First-principles data

According to WC, Se substituting for Te in a sheet of Li2TeI6 (1 in 7) has a VBM depth below vacuum of 6.4 eV. At the rVV10 level, a neutral missing platinum atom (site 3 of 4) in Pt4 S1 Se4 Te3 (Pm) (supercell size: 24 atoms, reference: pure elements) (remark: doubtful: this method may have relaxed the cell to another structure than the given one) shows a defect formation enthalpy ΔH_f of 2.4 eV. According to HSE06, Pb4 Se5 Sn1 (R-3m) has a calculated largest spacing between adjacent energy levels near the Fermi level of 0.526 eV and a calculated energy gap between occupied and unoccupied states of 0.526 eV. At the HSE06 level, the (100) surface of La2Se3 (P21/m) (8.2 Å film) shows an electron affinity χ of 3.6 eV. According to HSE06+D3(BJ), a freestanding sheet of Ge1 Se1 Te1 (C2/m) (1 monolayer) (remark: doubtful: it includes the strain energy of another functional's geometry) has an E_form of 0.1 eV/atom. At the HISS level, the (11-20) surface of PdNi (P3m1) (7.9 Å film) (remark: doubtful: it includes the strain energy of another functional's geometry) shows a specific surface energy of 1.5 J/m². According to PBEsol, the (110) Co1 In2 Sc3 surface (P4/mmm) (film 9.0 angstroms in thickness) has a specific surface energy of 1.3 J/m². According to AM05, In1 Mg4 Ti1 (Amm2) (remark: doubtful: it includes the strain energy of another functional's geometry) has an E_form of 0.1 eV/atom.